Computed values

With r²SCAN, at 300 K with vibrations, we obtain for CrZn5 (No. 65) a vibrationally corrected r²SCAN volume at 300 K of 14.47 A^3/atom.